r2SCAN + SOC gives hole carriers in TlHP2O7 [P2_1/c, #14] (remark: The holes are so heavy that they may hop rather than move in bands, which the calculation assumes) a peak relaxation-time-normalized power factor at 300 K of 9.7 ×10¹⁰ W/(m K² s), a peak relaxation-time-normalized power factor at 600 K of 9.8 ×10¹⁰ W/(m K² s) and a peak relaxation-time-normalized power factor at 900 K of 9.6 ×10¹⁰ W/(m K² s).

HSE06 + SOC gives conduction electrons in KBa4Sb3O [I4/mcm, #140] a Seebeck coefficient at 600 K and a carrier concentration of 1e+18 cm⁻³ of -737 μV/K, a Seebeck coefficient at 600 K and a carrier concentration of 1e+19 cm⁻³ of -538 μV/K, a Seebeck coefficient at 600 K and a carrier concentration of 1e+20 cm⁻³ of -339 μV/K and a Seebeck coefficient at 600 K and a carrier concentration of 1e+21 cm⁻³ of -131 μV/K.

r2SCAN + SOC predicts that hole carriers in Ca3Ga4O9 [Cmm2, #35] (remark: The holes are so heavy that they may hop rather than move in bands, which the calculation assumes) has a peak relaxation-time-normalized power factor at 300 K of 3.4 ×10¹⁰ W/(m K² s), a peak relaxation-time-normalized power factor at 600 K of 3.5 ×10¹⁰ W/(m K² s) and a peak relaxation-time-normalized power factor at 900 K of 3.9 ×10¹⁰ W/(m K² s).

DFT-r2SCAN gives LaGeBO5 stillwellite [P3_1, #144] a 1D u_rms(La) at 0 K of 0.033 Å, a 1D u_rms(Ge) at 0 K of 0.035 Å, a 1D u_rms(B) at 0 K of 0.050 Å and a 1D u_rms(O) at 0 K of 0.058 Å.